DFT results

Rb2AgCoCl6 (P-3m1), (10-10) surface, 17.8 Å film by TM => electron affinity 3.81 eV
HfY₄N₅ (I4/m), (110) facet, 10.7 Å film by LDA => theoretical band gap 0.00 eV
ordered Mg₀.₄Zn₀.₆Se (I-4m2) by HSE06 => formation energy -1.08 eV per atom
IrPTe (Pbca), Sn(P), 1 in 8 by LDA => theoretical widest gap near the Fermi level 0.606 eV, theoretical gap between filled and empty levels 0.000 eV
PdSrBa₂ (Immm), Cd(Pd), 20% Cd by PBEsol => density of states within about 0.4 eV of the Fermi level 0.921 states/eV per atom
Pt₅Cr (P4/mmm) by PBEsol (remark: without LO-TO splitting) => highest zone-center phonon 274 cm⁻¹
CdSbO₂Cl (P2₁/m), (010) facet, 6.0 Å film by HISS+SOC => theoretical smallest direct gap 4.147 eV
NiCaPN (P4/nmm), (100) facet, 7.2 Å film by HSEsol => density of states within about 0.2 eV of the Fermi level 0.307 states/eV per atom
PtNp (Cmcm), (010) facet, 20.6 Å film by LDA => density of states within about 0.2 eV of the Fermi level 3.867 states/eV per atom, spin polarisation near the Fermi level 84.08 %, largest spin moment on one atom 3.569 μB
SnIn₅Sb₃Te (P1), v(Sb)⁰ (site 1 of 3), 30-atom cell, from the pure elements by rev-vdW-DF2 (remark: doubtful: it includes the strain energy of another functional's geometry) => formation energy 1.40 eV
K₂SiAsP (Ima2) by HSE06 => theoretical band gap 1.84 eV
Pd₂ScY, (110) thin film, about 7 Å thick, with Pt for the outermost Pd by PBEsol => mean distance to the nearest neighbour 2.782 Å, height between the outermost atoms 4.997 Å, distance from a replaced site to the nearest atom of the rest of the film 2.655 Å
Ga₂CdGeN₄ (I-42m) by GW (G₀W₀@PBEsol) => theoretical band gap 2.24 eV
YScMn2CSi2 (Cm), (010) surface, 9.2 Å film by PBEsol => surface energy 2.34 J/m²
Zn₂Cd₆SSe₇ (P3m1), v(Se)⁰ (site 4 of 7), 48-atom cell by r2SCAN => mean outward shift of the defect site's first shell of neighbours -0.543 Å, largest shift of a host atom 0.751 Å
RhPd₇Mo (Fmm2) by HSE06 => density of states within about 0.4 eV of the Fermi level 0.667 states/eV per atom
ZnTa₈ (I4/mmm) by HSE06 => density of states within about 0.2 eV of the Fermi level 0.715 states/eV per atom
Na6Ca3Ge3Se2Br16 (P1), close pair by r²SCAN0 => theoretical widest gap near the Fermi level 3.831 eV, theoretical gap between filled and empty levels 3.831 eV
RbKNaSb (P-3m1), (10-10) surface, 9.7 Å film by PBEsol => electron affinity 2.29 eV
NiK₂Cl₅ (I4mm) by PBEsol+SOC => largest spin moment on one atom 0.651 μB, largest orbital moment on one atom, in size 0.019 μB
PdRhIr (P-3m1) by PBEsol => volume 14.0 Å³ per atom
Ga13C2 (R-3m) by HSE06 => formation energy 0.18 eV per atom
WCr4 (I4/m), (110) surface, 9.2 Å film by r2SCAN (remark: doubtful) => shortest distance between two atoms 2.211 Å
Fe₂AlV (F222) by PBEsol+DMFT => theoretical band gap 0.00 eV